Relaxed structures from a DFT study of an N vacancy near the interface of pseudomorphic Al0.5Ga0.5N on GaN(0001)

They can include metastable forms and reference structures, such as a clean host or a free molecule. Learned potentials proposed many of the starting structures, and made any amorphous part.

A periodic cell (Al80Ga240N319, charge +2, net moment 1 μB), relaxed in HSE06:
639
Lattice="12.7344 11.0283 0 -12.7344 11.0283 0 0 0 25.6158" pbc="T T T"
N 0.001 1.839 0.726
N -4.778 4.595 0.681
N -1.591 4.596 0.726
N 1.589 4.592 0.682
N 4.777 4.594 0.727
N -6.37 7.352 0.681
N -3.183 7.354 0.726
N -0.005 7.35 0.683
N 3.185 7.353 0.737
N 6.366 7.35 0.682
N -11.141 10.111 0.725
N -7.962 10.109 0.68
N -4.775 10.111 0.726
N -1.597 10.109 0.682
N 1.593 10.111 0.737
N 4.773 10.108 0.692
N 7.963 10.112 0.727
N 11.14 10.108 0.681
N -9.554 12.865 0.681
N -6.366 12.867 0.726
N -3.187 12.865 0.682
N -0.001 12.87 0.727
N 3.181 12.868 0.682
N 6.37 12.87 0.727
N 9.548 12.865 0.682
N -4.778 15.622 0.682
N -1.591 15.625 0.726
N 1.589 15.623 0.681
N 4.777 15.626 0.726
N -3.182 18.382 0.726
N -0.003 18.38 0.681
N 3.185 18.382 0.725
Ga -3.19 3.673 1.329
Ga 0.002 3.676 1.342
Ga 3.178 3.67 1.328
Ga -4.783 6.431 1.329
Ga -1.592 6.434 1.341
Ga 1.58 6.425 1.32
Ga 4.786 6.43 1.334
Ga -9.547 9.194 1.343
Ga -6.374 9.188 1.329
Ga -3.183 9.193 1.342
Ga -0.014 9.186 1.32
Ga 3.188 9.193 1.339
Ga 6.37 9.185 1.32
Ga 9.559 9.193 1.342
Ga -11.138 11.949 1.343
Ga -7.965 11.943 1.329
Ga -4.772 11.95 1.343
Ga -1.6 11.946 1.328
Ga 11.138 11.944 1.329
Ga 1.594 11.959 1.334
Ga 4.772 11.953 1.32
Ga 7.966 11.952 1.341
Ga -6.361 14.704 1.342
Ga -3.188 14.701 1.329
Ga 0.004 14.711 1.342
Ga 3.178 14.708 1.328
Ga 6.372 14.711 1.342
Ga -4.776 17.456 1.328
Ga -1.586 17.465 1.343
Ga 1.586 17.461 1.329
Ga 4.779 17.467 1.343
Ga -0.004 20.216 1.329
N -3.187 3.675 3.294
N -0.001 3.675 3.303
N 3.181 3.674 3.296
N -4.779 6.433 3.293
N -1.593 6.433 3.303
N 1.582 6.426 3.293
N 4.783 6.428 3.302
N -9.55 9.192 3.301
N -6.371 9.19 3.293
N -3.185 9.191 3.303
N -0.012 9.187 3.293
N 3.185 9.192 3.332
N 6.373 9.187 3.293
N 9.554 9.191 3.302
N -11.142 11.949 3.302
N -7.962 11.946 3.294
N -4.774 11.948 3.302
N -1.595 11.947 3.295
N 7.96 11.949 3.304
N 11.139 11.946 3.294
N 1.591 11.958 3.301
N 4.775 11.956 3.293
N -6.364 14.704 3.303
N -3.185 14.703 3.294
N 0.001 14.709 3.302
N 3.181 14.706 3.294
N 6.368 14.709 3.302
N -4.776 17.46 3.295
N -1.59 17.463 3.302
N 1.589 17.462 3.293
N 4.776 17.464 3.301
N -0.002 20.218 3.293
Ga -0.002 1.834 3.924
Ga -4.774 4.599 3.928
Ga -1.596 4.592 3.924
Ga 1.589 4.584 3.925
Ga 4.777 4.583 3.922
Ga -0.008 7.348 3.922
Ga 3.181 7.321 3.877
Ga 6.375 7.348 3.922
Ga -6.369 7.355 3.928
Ga -3.19 7.351 3.924
Ga -11.143 10.108 3.925
Ga -7.96 10.109 3.929
Ga -4.782 10.109 3.924
Ga -1.604 10.113 3.925
Ga 1.563 10.124 3.877
Ga 4.802 10.126 3.881
Ga 7.969 10.112 3.921
Ga 11.147 10.11 3.928
Ga -9.551 12.862 3.928
Ga -6.369 12.862 3.924
Ga -3.187 12.868 3.928
Ga -0.01 12.875 3.922
Ga 3.184 12.877 3.922
Ga 6.373 12.875 3.921
Ga 9.554 12.868 3.928
Ga -4.773 15.622 3.927
Ga -1.595 15.626 3.924
Ga 1.591 15.629 3.927
Ga 4.774 15.628 3.924
Ga -3.181 18.38 3.924
Ga 0.002 18.383 3.928
Ga 3.182 18.382 3.925
N -0.002 1.837 5.887
N -4.775 4.596 5.889
N -1.594 4.595 5.888
N 1.591 4.595 5.891
N 4.774 4.595 5.89
N 3.182 7.336 5.889
N -6.368 7.353 5.889
N -3.185 7.352 5.888
N -0.001 7.353 5.89
N 6.367 7.352 5.89
N -11.144 10.11 5.887
N -7.96 10.11 5.889
N -4.778 10.11 5.887
N -1.593 10.11 5.891
N 1.576 10.117 5.889
N 4.789 10.118 5.891
N 7.958 10.11 5.889
N 11.143 10.11 5.889
N -9.552 12.867 5.89
N -6.369 12.865 5.887
N -3.184 12.867 5.89
N -0.002 12.866 5.889
N 3.183 12.867 5.89
N 6.366 12.866 5.889
N 9.55 12.867 5.89
N -4.776 15.624 5.889
N -1.594 15.624 5.887
N 1.591 15.624 5.889
N 4.774 15.624 5.887
N -3.185 18.38 5.887
N -0.001 18.381 5.889
N 3.182 18.381 5.887
Ga 3.182 9.19 6.199
Ga -3.186 3.676 6.519
Ga -0.007 3.67 6.515
Ga 3.183 3.67 6.517
Ga -4.779 6.435 6.519
Ga -1.603 6.428 6.518
Ga 1.574 6.422 6.507
Ga 4.791 6.421 6.507
Ga -9.552 9.191 6.52
Ga -6.371 9.191 6.52
Ga -3.193 9.188 6.515
Ga -0.019 9.182 6.507
Ga 6.385 9.182 6.507
Ga 9.557 9.188 6.515
Ga -11.144 11.945 6.52
Ga -7.96 11.945 6.52
Ga -4.778 11.946 6.519
Ga 11.143 11.946 6.519
Ga -1.598 11.951 6.517
Ga 1.589 11.967 6.507
Ga 4.776 11.968 6.507
Ga 7.963 11.95 6.517
Ga -6.364 14.698 6.515
Ga -3.183 14.705 6.519
Ga -0.003 14.712 6.515
Ga 3.183 14.716 6.518
Ga 6.367 14.712 6.515
Ga -4.767 17.457 6.518
Ga -1.59 17.462 6.519
Ga 1.592 17.466 6.52
Ga 4.773 17.465 6.52
Ga 0.002 20.219 6.52
N -3.187 3.676 8.479
N -0.007 3.676 8.478
N 3.183 3.68 8.479
N -4.777 6.434 8.478
N -1.591 6.434 8.481
N 1.586 6.441 8.472
N 4.779 6.441 8.475
N -9.552 9.191 8.481
N -6.369 9.19 8.478
N -3.187 9.186 8.478
N 0.003 9.182 8.472
N 6.363 9.182 8.472
N 9.552 9.186 8.478
N -11.145 11.949 8.481
N -7.959 11.949 8.479
N -4.775 11.946 8.481
N -1.589 11.946 8.479
N 1.6 11.947 8.475
N 4.765 11.948 8.472
N 7.954 11.945 8.481
N 11.139 11.947 8.479
N -6.364 14.704 8.478
N -3.182 14.705 8.479
N 0.001 14.708 8.478
N 3.182 14.701 8.479
N 6.363 14.708 8.478
N -4.779 17.463 8.479
N -1.593 17.461 8.48
N 1.591 17.462 8.479
N 4.773 17.461 8.481
N 0 20.218 8.478
Ga -0.004 1.831 9.117
Ga -4.774 4.601 9.115
Ga -1.6 4.592 9.118
Ga 1.58 4.563 9.118
Ga 4.784 4.562 9.121
Ga -3.192 7.348 9.118
Ga -0.016 7.344 9.128
Ga 6.382 7.344 9.128
Ga -6.37 7.354 9.114
Ga -11.144 10.108 9.116
Ga -7.961 10.109 9.114
Ga -4.785 10.108 9.117
Ga -1.626 10.116 9.118
Ga 7.991 10.115 9.121
Ga 11.15 10.11 9.114
Ga -9.551 12.859 9.114
Ga -6.368 12.859 9.117
Ga -3.189 12.87 9.115
Ga -0.024 12.892 9.121
Ga 3.183 12.885 9.128
Ga 6.387 12.892 9.121
Ga 9.556 12.87 9.115
Ga -4.77 15.622 9.115
Ga -1.596 15.628 9.117
Ga 1.593 15.632 9.116
Ga 4.772 15.631 9.118
Ga -3.18 18.377 9.118
Ga 0.002 18.382 9.114
Ga 3.181 18.383 9.116
Ga 3.181 7.159 9.188
Ga 1.422 10.204 9.188
Ga 4.943 10.207 9.184
N -0.005 1.838 11.074
N -4.775 4.595 11.069
N -1.596 4.594 11.075
N 1.593 4.601 11.067
N 4.771 4.598 11.073
N -6.366 7.353 11.069
N -3.187 7.351 11.075
N 0.001 7.353 11.072
N 3.18 7.351 11.079
N 6.368 7.353 11.072
N -11.147 10.109 11.075
N -7.958 10.112 11.069
N -4.778 10.108 11.074
N -1.587 10.109 11.067
N 1.588 10.107 11.079
N 4.776 10.11 11.073
N 7.951 10.106 11.073
N 11.142 10.111 11.069
N -9.55 12.871 11.069
N -6.37 12.866 11.074
N -3.18 12.866 11.069
N -0.001 12.862 11.073
N 3.184 12.867 11.072
N 6.36 12.862 11.073
N 9.549 12.866 11.069
N -4.774 15.625 11.069
N -1.595 15.621 11.075
N 1.592 15.624 11.07
N 4.771 15.621 11.075
N -3.188 18.379 11.075
N 0 18.382 11.069
N 3.18 18.379 11.075
Ga -3.189 3.674 11.718
Ga -0.004 3.673 11.709
Ga 3.18 3.671 11.721
Ga -4.782 6.432 11.718
Ga -1.601 6.429 11.711
Ga 1.567 6.42 11.738
Ga 4.797 6.423 11.726
Ga -9.55 9.192 11.705
Ga -6.373 9.189 11.716
Ga -3.19 9.189 11.709
Ga -0.024 9.176 11.738
Ga 3.184 9.191 11.713
Ga 6.384 9.176 11.738
Ga 9.557 9.189 11.709
Ga -11.142 11.947 11.706
Ga -7.963 11.945 11.717
Ga -4.775 11.948 11.707
Ga -1.599 11.947 11.721
Ga 7.962 11.95 11.71
Ga 11.139 11.945 11.718
Ga 1.593 11.972 11.727
Ga 4.771 11.969 11.738
Ga -6.362 14.701 11.709
Ga -3.186 14.702 11.718
Ga 0 14.711 11.709
Ga 3.18 14.714 11.722
Ga 6.368 14.711 11.709
Ga -4.769 17.455 11.722
Ga -1.588 17.463 11.707
Ga 1.588 17.463 11.717
Ga 4.775 17.466 11.706
Ga -0.002 20.217 11.717
N 3.213 9.208 13.648
N -3.215 3.659 13.681
N 0.031 3.696 13.657
N 3.152 3.662 13.681
N -4.806 6.415 13.681
N 1.561 6.418 13.685
N -1.561 6.452 13.658
N 4.804 6.453 13.662
N -9.521 9.208 13.657
N -6.398 9.173 13.68
N -3.152 9.208 13.657
N -0.029 9.173 13.685
N 6.334 9.173 13.684
N 9.578 9.209 13.658
N -7.99 11.931 13.681
N -1.621 11.929 13.681
N 4.743 11.928 13.684
N 11.11 11.931 13.681
N -11.113 11.967 13.657
N -4.745 11.966 13.657
N 1.622 11.963 13.662
N 7.987 11.964 13.657
N -6.339 14.724 13.657
N -3.215 14.687 13.681
N 0.03 14.72 13.658
N 3.152 14.684 13.682
N 6.396 14.72 13.658
N -4.809 17.445 13.682
N 1.56 17.443 13.681
N -1.563 17.479 13.657
N 4.805 17.478 13.657
N -0.032 20.201 13.68
Ga 0.002 1.839 14.281
Al -4.777 4.595 14.268
Ga -1.591 4.596 14.283
Al 1.589 4.59 14.273
Ga 4.777 4.592 14.287
Al -0.006 7.35 14.277
Al 6.368 7.349 14.277
Al -6.37 7.352 14.267
Ga -3.184 7.354 14.283
Ga 3.185 7.353 14.291
Ga -11.141 10.111 14.279
Al -7.962 10.109 14.266
Ga -4.775 10.111 14.281
Al -1.598 10.111 14.273
Ga 1.593 10.111 14.291
Al 4.773 10.109 14.276
Ga 7.965 10.113 14.287
Al 11.141 10.109 14.267
Al -9.553 12.864 14.267
Ga -6.366 12.867 14.281
Al -3.187 12.866 14.268
Ga -0.003 12.87 14.288
Al 3.181 12.869 14.276
Ga 6.373 12.87 14.287
Al 9.55 12.866 14.268
Al -4.777 15.622 14.269
Ga -1.591 15.626 14.282
Al 1.589 15.624 14.269
Ga 4.777 15.627 14.283
Ga -3.181 18.382 14.283
Al -0.002 18.38 14.267
Ga 3.185 18.382 14.28
N 0.027 1.856 16.235
N -4.809 4.576 16.161
N -1.564 4.612 16.236
N 1.559 4.578 16.163
N 4.803 4.614 16.238
N -6.4 7.333 16.16
N -0.033 7.334 16.165
N 6.333 7.334 16.164
N -3.155 7.369 16.236
N 3.211 7.371 16.238
N -11.115 10.127 16.234
N -7.992 10.092 16.159
N -4.746 10.126 16.235
N -1.624 10.09 16.163
N 1.621 10.125 16.238
N 4.74 10.089 16.163
N 7.985 10.126 16.238
N 11.108 10.091 16.16
N -9.584 12.85 16.16
N -3.216 12.847 16.161
N 3.15 12.846 16.164
N 9.516 12.847 16.16
N -6.339 12.884 16.235
N 0.029 12.882 16.238
N 6.394 12.882 16.238
N -4.809 15.605 16.161
N -1.564 15.639 16.236
N 1.559 15.603 16.161
N 4.803 15.639 16.236
N -3.157 18.397 16.236
N -0.034 18.362 16.16
N 3.211 18.397 16.235
Ga -3.195 3.671 16.809
Al 0.003 3.679 16.805
Ga 3.173 3.67 16.811
Ga -4.787 6.428 16.808
Al -1.589 6.436 16.807
Ga 1.581 6.427 16.814
Al 4.78 6.436 16.809
Al -9.546 9.194 16.802
Ga -6.378 9.185 16.807
Al -3.18 9.193 16.805
Ga -0.012 9.185 16.814
Al 3.188 9.194 16.812
Ga 6.357 9.185 16.814
Al 9.556 9.193 16.805
Ga -7.969 11.942 16.807
Ga -1.603 11.943 16.812
Ga 4.765 11.942 16.814
Ga 11.132 11.942 16.808
Al -11.138 11.951 16.802
Al -4.771 11.951 16.803
Al 1.596 11.951 16.809
Al 7.964 11.951 16.807
Al -6.362 14.707 16.805
Ga -3.193 14.699 16.809
Al 0.005 14.708 16.805
Ga 3.173 14.701 16.811
Al 6.371 14.709 16.805
Ga -4.784 17.455 16.811
Al -1.587 17.465 16.803
Ga 1.582 17.457 16.807
Al 4.78 17.465 16.803
Ga -0.01 20.214 16.807
N 0.033 3.697 18.697
N -1.558 6.454 18.698
N 4.808 6.454 18.699
N -9.518 9.21 18.694
N -3.15 9.21 18.697
N 3.217 9.21 18.701
N 9.583 9.21 18.697
N -11.109 11.968 18.695
N -4.742 11.968 18.696
N 1.625 11.966 18.699
N 7.992 11.967 18.698
N -6.334 14.725 18.697
N 0.033 14.724 18.697
N 6.4 14.723 18.697
N -1.559 17.481 18.696
N 4.809 17.481 18.695
N -3.216 3.658 18.765
N 3.151 3.659 18.767
N -4.807 6.415 18.765
N 1.56 6.416 18.768
N -6.399 9.172 18.764
N -0.031 9.173 18.768
N 6.334 9.173 18.768
N -7.991 11.93 18.764
N -1.624 11.929 18.767
N 4.743 11.928 18.768
N 11.11 11.93 18.765
N -3.216 14.687 18.765
N 3.151 14.685 18.767
N -4.809 17.444 18.767
N 1.559 17.443 18.764
N -0.033 20.201 18.764
Ga 0.008 1.843 19.336
Al -4.782 4.592 19.335
Ga -1.585 4.6 19.337
Al 1.585 4.591 19.338
Ga 4.783 4.6 19.339
Al -6.374 7.349 19.334
Al -0.007 7.349 19.339
Al 6.361 7.349 19.339
Ga -3.177 7.357 19.337
Ga 3.191 7.357 19.342
Ga -11.135 10.114 19.335
Al -7.966 10.106 19.334
Ga -4.769 10.114 19.336
Al -1.599 10.106 19.338
Ga 1.599 10.115 19.342
Al 4.769 10.106 19.341
Ga 7.967 10.115 19.339
Al 11.137 10.106 19.335
Al -9.557 12.863 19.335
Ga -6.36 12.871 19.336
Al -3.191 12.864 19.336
Ga 0.007 12.872 19.339
Al 3.177 12.864 19.339
Ga 6.375 12.872 19.339
Al 9.545 12.863 19.336
Al -4.782 15.62 19.336
Ga -1.585 15.629 19.337
Al 1.585 15.621 19.336
Ga 4.783 15.629 19.337
Ga -3.175 18.386 19.337
Al -0.006 18.378 19.334
Ga 3.191 18.386 19.335
N -4.811 4.575 21.227
N 1.556 4.576 21.23
N -6.403 7.332 21.226
N -0.035 7.333 21.231
N 6.331 7.333 21.231
N -7.995 10.09 21.226
N -1.627 10.089 21.23
N 4.739 10.089 21.233
N 11.107 10.09 21.227
N -9.586 12.847 21.227
N -3.219 12.847 21.228
N 3.148 12.846 21.231
N 9.515 12.846 21.228
N -4.811 15.604 21.228
N 1.556 15.603 21.228
N -0.036 18.361 21.226
N 0.029 1.856 21.297
N -1.562 4.613 21.297
N 4.805 4.614 21.299
N -3.154 7.37 21.297
N 3.213 7.371 21.302
N -11.113 10.127 21.295
N -4.746 10.127 21.296
N 1.622 10.127 21.302
N 7.988 10.127 21.299
N -6.337 12.884 21.297
N 0.03 12.884 21.299
N 6.396 12.884 21.299
N -1.562 15.641 21.297
N 4.805 15.641 21.297
N -3.154 18.398 21.297
N 3.213 18.398 21.295
Ga -3.195 3.671 21.864
Al 0.004 3.679 21.866
Ga 3.173 3.67 21.864
Ga -4.787 6.428 21.864
Al -1.588 6.436 21.866
Ga 1.581 6.427 21.867
Al 4.78 6.436 21.869
Al -9.546 9.194 21.864
Ga -6.378 9.185 21.863
Al -3.18 9.194 21.866
Ga -0.011 9.185 21.867
Al 3.188 9.194 21.871
Ga 6.357 9.185 21.867
Al 9.556 9.194 21.866
Ga -7.97 11.941 21.863
Ga -1.603 11.942 21.865
Ga 4.765 11.942 21.867
Ga 11.132 11.942 21.864
Al -11.138 11.95 21.865
Al -4.771 11.95 21.865
Al 1.596 11.951 21.869
Al 7.964 11.951 21.866
Al -6.362 14.707 21.866
Ga -3.194 14.699 21.864
Al 0.005 14.709 21.866
Ga 3.173 14.7 21.864
Al 6.372 14.709 21.866
Ga -4.785 17.455 21.864
Al -1.586 17.465 21.865
Ga 1.581 17.457 21.863
Al 4.78 17.466 21.865
Ga -0.01 20.213 21.863
N -3.218 3.657 23.824
N 0.034 3.697 23.762
N 3.149 3.656 23.825
N -4.81 6.414 23.824
N 1.558 6.414 23.829
N -1.558 6.454 23.763
N 4.809 6.454 23.767
N -9.516 9.211 23.76
N -6.402 9.171 23.823
N -3.149 9.211 23.762
N -0.034 9.172 23.829
N 3.218 9.211 23.77
N 6.333 9.172 23.829
N 9.586 9.211 23.762
N -7.993 11.928 23.823
N -1.627 11.929 23.825
N 4.741 11.928 23.829
N 11.108 11.928 23.824
N -11.108 11.968 23.761
N -4.741 11.968 23.762
N 1.626 11.967 23.767
N 7.994 11.968 23.763
N -6.332 14.725 23.762
N -3.218 14.685 23.824
N 0.034 14.726 23.762
N 3.149 14.686 23.825
N 6.402 14.726 23.762
N -4.809 17.442 23.825
N 1.557 17.443 23.823
N -1.557 17.482 23.761
N 4.81 17.482 23.761
N -0.034 20.199 23.823
Ga 0.005 1.84 24.386
Al -4.779 4.594 24.396
Ga -1.588 4.598 24.386
Al 1.587 4.59 24.395
Ga 4.78 4.595 24.386
Al -0.006 7.349 24.395
Al 6.365 7.349 24.395
Al -6.372 7.351 24.395
Ga -3.18 7.356 24.386
Ga 3.188 7.355 24.389
Ga -11.138 10.112 24.386
Al -7.964 10.107 24.395
Ga -4.772 10.113 24.386
Al -1.599 10.109 24.395
Ga 1.595 10.113 24.389
Al 4.772 10.108 24.398
Ga 7.967 10.114 24.386
Al 11.14 10.108 24.395
Al -9.555 12.863 24.395
Ga -6.363 12.868 24.386
Al -3.189 12.865 24.396
Ga 0.002 12.872 24.386
Al 3.18 12.867 24.395
Ga 6.374 12.872 24.386
Al 9.548 12.865 24.395
Al -4.779 15.621 24.395
Ga -1.588 15.628 24.387
Al 1.587 15.624 24.395
Ga 4.78 15.629 24.386
Ga -3.177 18.384 24.386
Al -0.004 18.379 24.395
Ga 3.188 18.385 24.386
